We ran rev-vdW-DF2 on SiHCl₃ on clean Mo(110) (coverage 0.89 per nm², reacted: split into SiH (on Mo) and 3 × Cl (on Mo), 3 Si-Cl bonds opened) (remark: the same calculation in r2SCAN+rVV10 missed its lab check; other products may be lower) and found that its reactive adsorption energy from the gas (negative if exothermic) is -5.32 eV.

When polar orthorhombic (Pca21) HfO₂ with La on 12.5% of the cation sites and Mo on 6.25% of the cation sites (stress-free, one quasi-random Hf26La4Mo2O64 cell) is calculated with r²SCAN+rVV10, the mean atomic charge of La from Bader analysis is 2.15 e, the mean atomic charge of Hf from Bader analysis is 2.72 e, the mean atomic charge of Mo from Bader analysis is 2.83 e and the mean atomic charge of O from Bader analysis is -1.33 e.

We ran DFT-HSE06 on ytterbium-doped wurtzite AlN (8.33% of cation sites) (stress-free, one quasi-random Al44Yb4N48 cell) (remark: this method missed its lab check; 4f levels left out) and found that its calculated bandgap energy (counting any defect levels) is 5.11 eV.

When the complex formed by a Mg atom occupying a Zn lattice site and a F atom occupying an O lattice site in ZnO (zinc monoxide) (charge +1, atom: F with 1 Mg at 1.97 Å and 3 Zn at 2.21 to 2.27 Å, part of the defect) is calculated with PBEsol ΔSCF on r²SCAN geometries (remark: such values missed their lab check, which had only other elements), the F 1s core-level shift with respect to F_O in the +1 charge state is 0.35 eV.